DFT results

Crystal  System  Method  Si(central)–Si(leaving) bond length [Å]  d(Si–F) of the new bond [Å]  Angle between the newly bound group and the leaving group at the reaction center [deg]
second intermediate in the HF$_2$⁻-mediated aqueous cleavage of the Si-Si bond of the silicon model cluster SiH$_2$(SiH$_3$)-SiH$_3$  6 further explicit waters, etchant at 1 mol/L, associative path; at this point: with the bond broken and a new group on the center  B3LYP-D4/C-PCM  3.944  1.661  90